- gaseous CF3CN, name: trifluoroacetonitrile: ωB97M-V without VV10//ωB97X-D3(BJ) dipole moment μ 1.39 D, static electronic polarizability (αxx + αyy + αzz)/3 4.75 Å³
- isolated neutral Hf–Bi atom pair, lowest electronic state found, positive when Bi carries the partial positive charge: scalar-relativistic r2SCAN electric dipole moment at an internuclear distance of 0.45 Å -2.77 D, electric dipole moment at an internuclear distance of 0.5 Å -2.39 D, electric dipole moment at an internuclear distance of 0.6 Å -5.77 D, electric dipole moment at an internuclear distance of 0.7 Å -5.50 D, electric dipole moment at an internuclear distance of 0.8 Å -4.87 D, electric dipole moment at an internuclear distance of 0.9 Å -4.74 D
- gaseous ZnH2: PBE0-D3(BJ) μ 0.00 D, ε_HOMO -8.05 eV, theoretical HOMO/LUMO gap, ΔEH-L 7.32 eV, zero-point energy (ZPE) 31.2 kJ mol⁻¹, absolute entropy at 298 K (standard state) 201 J/(mol K), harmonic vibrational frequency of the most intense IR band 1944 1/cm
- gaseous RhH(CO)4: PBE0-D3(BJ) molecular dipole moment 0.58 D, ε_HOMO -7.51 eV, theoretical energy gap between the HOMO and LUMO 6.44 eV, zero-point energy (ZPE) 104.8 kJ mol⁻¹, standard molar entropy S°_m(298 K) 417 J/(mol K)
- isolated neutral P–Cu atom pair, lowest electronic state found, positive when Cu carries the partial positive charge: scalar-relativistic r2SCAN electric dipole moment at an internuclear distance of 0.2 Å 0.23 D, electric dipole moment at an internuclear distance of 0.25 Å -5.42 D, electric dipole moment at an internuclear distance of 0.3 Å -3.87 D, electric dipole moment at an internuclear distance of 0.35 Å 0.47 D, electric dipole moment at an internuclear distance of 0.4 Å 0.38 D, electric dipole moment at an internuclear distance of 0.45 Å 0.64 D
- gaseous WFCl5, name: pentachlorofluorotungsten: ωB97M-V without VV10//ωB97X-D3(BJ) dipole moment μ 0.74 D
- gaseous MnI, name: manganese monoiodide: ωB97M-V without VV10//ωB97X-D3(BJ) dipole moment μ 2.87 D
- gaseous Cu2(C10H19N2)2 (C10H19N2 has SMILES CC(C)(C)N=C1CCC(C)(C)[N-]1), from the crystal with space group P21/c, 2 formula units per primitive cell: rev-vdW-DF2 μ 0.00 D, lowest normal-mode frequency (harmonic) 11 1/cm, average length of the Cu–N bonds 1.874 Å, mean bridged Cu-Cu distance 2.461 Å
- isolated neutral V–Au atom pair, lowest electronic state found, positive when Au carries the partial positive charge: scalar-relativistic r2SCAN electric dipole moment at an internuclear distance of 1.3 Å -0.22 D, electric dipole moment at an internuclear distance of 1.4 Å -1.27 D, electric dipole moment at an internuclear distance of 1.5 Å -1.04 D, electric dipole moment at an internuclear distance of 1.6 Å -0.55 D, electric dipole moment at an internuclear distance of 1.8 Å -0.71 D, electric dipole moment at an internuclear distance of 2 Å -1.23 D
- gaseous TaF4(SMe): PBE0-D3(BJ) μ 2.28 D, ε_HOMO -8.06 eV, theoretical HOMO/LUMO gap, ΔEH-L 5.41 eV, zero-point energy (ZPE) 126.6 kJ mol⁻¹, absolute entropy at 298 K (standard state) 420 J/(mol K), harmonic vibrational frequency of the most intense IR band 696 1/cm
- isolated neutral Rb–Tc atom pair, lowest electronic state found, positive when Tc carries the partial positive charge: scalar-relativistic r2SCAN electric dipole moment at an internuclear distance of 0.3 Å -2.12 D, electric dipole moment at an internuclear distance of 0.4 Å 3.94 D, electric dipole moment at an internuclear distance of 0.45 Å -1.19 D, electric dipole moment at an internuclear distance of 0.5 Å -1.00 D, electric dipole moment at an internuclear distance of 0.6 Å -1.02 D, electric dipole moment at an internuclear distance of 0.7 Å -1.28 D
- gaseous Hf(MeCp)(NH2)3: PBE0-D3(BJ) μ 0.49 D, ε_HOMO -6.49 eV, theoretical HOMO/LUMO gap, ΔEH-L 6.19 eV, zero-point energy (ZPE) 489.4 kJ mol⁻¹, absolute entropy at 298 K (standard state) 485 J/(mol K), harmonic vibrational frequency of the most intense IR band 597 1/cm